Computed values

amorphous Hf2Si2O5N2, reaction Si-O + NH3 → Si-NH2 + H-O of one molecule with one Si-O bond, at one 1.65 Å bond picked as typical, with the attacked Si bonded to 2 O and 2 N, and the leaving O to 1 Si and 2 Hf at angles of 85° and 133° to the bond, with the molecule beside it, before it reacts / r2SCAN+rVV10 (remark: a learned potential made the glass; other bonds change too) / q_Bader(attacked Si): 3.13 e / Bader charge of the leaving oxygen: -1.47 e / Bader charge on the N atom of the molecule: -1.26 e / net Bader charge on the transferring H: 0.46 e
short-circuited HfN(111)/Hf0.5Zr0.5O2(001)/HfN(111) capacitor with a polar Pca2_1 film and Hf-terminated electrodes, 8 cation planes thick, ordered alloy, rock-salt HfN strained to fit the film, abrupt single-domain model, polarization counted from cubic fluorite, polarized from bottom to top, with one O moved from the film's outermost layer into the electrode at the top interface, one per 79 Å², neutral cell, planes counted from the interface that the polarization points away from / r2SCAN+rVV10 (remark: not checked against measurements; the electrode is strained by up to 5.3%; the film became distorted at an interface) / average Bader charge of the cations in cation plane 7: 2.41 e / average Bader charge of the cations in cation plane 8: 1.87 e
polar Pca2₁ phase of HfO2 with 6.25 cat.% La and 6.25 cat.% V, zero stress, one Hf28La2V2O64 special quasirandom structure (SQS) / PBEsol (remark: not checked against measurements) / tr(ε_∞)/3: 5.37
free-standing 1T-ZrS2 monolayer with Si at the S site / HSE06 (remark: such sites, shapes and spins missed their lab check) / q_Bader(Si), charge state 0: -0.20 e / net spin magnetic moment (q = -1): 1 μB / d_min(Si–Zr) in charge state -1: 2.56 angstrom / q_Bader(Si), charge state -1: -0.82 e / net spin magnetic moment (q = -2): 0.0 μB / d_min(Si–Zr) in charge state -2: 2.56 angstrom
reaction Mo(CH2CHCH2)Cp(CO)2* → MoCp(CO)2* + CH2CHCH2* on Mo(110) precovered with 11.4 O per nm², 1.75 nm² of surface per periodic cell / optB88-vdW//rev-vdW-DF2 (remark: the same calculation in rev-vdW-DF2 missed its lab check on clean surfaces' barriers; the layer has a lower arrangement that the search missed; the layer rearranges into a higher form than its reference, and a lower one may exist) / transition-state level on the energy profile, with the gas-phase reactant as zero: -1.10 eV
the reaction Ir(C2H4)2(Cp)* → Ir(cyclo[CCHCHCHCH])(C2H4)2* + H* on Al/Ir-terminated IrAl(110) / harmonic transition-state theory on rev-vdW-DF2 (remark: this method missed its lab check on barriers; an adsorbate's ring lies on the surface, and has nearly left its metal) / lg(k_rev/s⁻¹) at 300 °C, site-normalised, unit coverages: -5.1
bare (111)-oriented rhodium surface, C atom (in C8H13Pt; bonded to 3 H and C) of the adsorbed product of the step Pt(MeCp)Me3 → Pt(MeCp)Me2* + Me*, adsorbed at an areal density of 1.01/nm² / RPBE ΔSCF on r2SCAN+rVV10 geometries (remark: not checked against measurements; the product may have lower forms) / core-level C 1s binding-energy shift (relative to C bonded to 3 H and C in gaseous Pt(MeCp)Me3, after adding the adsorbate-free surface's work function): -1.31 eV
a-In–Ga–Zn–O with cation ratio In:Ga:Zn = 1:2:1, H atom (neighbours Zn at 1.71 Å (which has 3 O), In at 1.97 Å (5 O); nearest O at 2.79 and 2.79 Å) at an O vacancy holding one H (charge +1; as H on metal; the missing O was bonded to 2 In, 1 Ga and 1 Zn; nearest metals Zn at 2.0 Å, In at 2.2 Å, In at 2.3 Å, Ga at 2.5 Å and In at 3.3 Å) / HSE06 on r2SCAN geometries (remark: such values missed their lab check, which had only other elements; a learned potential made the glass) / electric quadrupole coupling constant C_Q of the ²H nucleus: 0.042 MHz / asymmetry parameter η of the electric field gradient tensor: 0.81